Calculated properties

Calculations on a cubic ZnS (110)/cubic BAs (110) junction with r2SCAN+rVV10 yield a work of separation of 0.773 J/m^2, a shortest interfacial contact distance of 1.94 Å and an interface dipole (ID) of -0.319 eV.
With r2SCAN+rVV10, we obtain for a cubic PbTe (100)/tetragonal SrMoO4 (112) junction a work of separation of 0.395 J/m^2, a shortest interfacial contact distance of 2.81 Å and an interface dipole (ID) of 0.0132 eV.
Calculations on a cubic NaCl (100)/cubic PbTe (100) junction with r2SCAN+rVV10 yield a work of separation of 0.240 J/m^2, a shortest interfacial contact distance of 3.35 Å and an interface dipole (ID) of -0.279 eV.
Calculations on a cubic ZnTe (110)/cubic LiI (110) junction, fit 2 with r2SCAN+rVV10 yield a work of separation of 0.535 J/m^2, a shortest interfacial contact distance of 2.77 Å and an interface dipole (ID) of 0.461 eV.
With r2SCAN+rVV10, we obtain for F-43m GaAs(111)A on P21/m Zn3Mo2O9(001), fit 2 a work of separation of 0.702 J/m^2, a shortest interfacial contact distance of 2.02 Å and an interface dipole (ID) of 0.0101 eV.
Calculations on Fm-3m Al(111) on I41/a CaZnF4(112) with r2SCAN+rVV10 (remark: this method failed a lab check: work of separation) yield a work of separation of 0.739 J/m^2.
With r2SCAN+rVV10, we obtain for a cubic Pd (111)/orthorhombic TiGe2 (111) junction a work of separation of 3.57 J/m^2, a shortest interfacial contact distance of 2.28 Å and a CPD of 0.790 eV.
With r2SCAN+rVV10, we obtain for Fm-3m YSe(100) on Pmmn Cu3Ge(001) a work of separation of 1.75 J/m^2, a shortest interfacial contact distance of 2.87 Å and a CPD of -1.98 eV.